{"compound": "zirconium monoboride (ZrB)", "space_group": "R-3m", "method": "PBEsol", "formation energy [eV/atom]": -0.78}
{"compound": "Mg3SrGeN4", "space_group": "Cm", "method": "r2SCAN", "formation energy [eV/atom]": -0.83}
{"compound": "lanthanum aluminum oxide La3AlO6", "space_group": "Cmc21", "method": "r2SCAN+U", "formation energy [eV/atom]": -3.72}
{"compound": "intermetallic AcAg2Bi2", "space_group": "P4/nmm", "method": "r2SCAN+rVV10", "formation energy [eV/atom]": -0.39}
{"compound": "barium cobalt silicide BaCoSi2", "space_group": "Cmcm", "system": "without spin polarization", "method": "r2SCAN", "formation energy [eV/atom]": -0.20}
{"compound": "DyTi2Ir2", "space_group": "I4/mmm", "method": "r2SCAN", "formation energy [eV/atom]": -0.91}
{"compound": "AsPO4", "space_group": "Pnma", "method": "HSE06+D3", "formation energy [eV/atom]": -1.82}
{"compound": "Ba2Sb2O7", "space_group": "Imma", "method": "r2SCAN", "formation energy [eV/atom]": -2.24}